Computed values

near-interface W vacancy in the hBN/1L WSe2 heterostructure, 3.2 Å from interface 2 on the monolayer WSe2 side, 6-fold Se-coordinated site | r2SCAN+rVV10 (remark: one site in one model; shallow levels aren't counted; includes a wider rearrangement of the stack; the carrier is trapped on other atoms nearby) | most stable charge state for E_F at the valence band maximum of monolayer WSe2 0.00 e | ground-state defect charge q with ε_F at the monolayer WSe2 conduction-band minimum -2 e
complex of one oxygen vacancy and 2 hydrogen atoms near the interface of amorphous Al2O3 on single-layer WSe2, z = 1.7 Å into amorphous Al2O3, with z = 0 at interface 1 | HSE06+D3(BJ) (remark: one site in one model; shallow levels aren't counted; includes a wider rearrangement of the stack) | most stable charge state for E_F at the valence band maximum of monolayer WSe2 2 e | ground-state defect charge q with ε_F at the monolayer WSe2 conduction-band minimum 0.00 e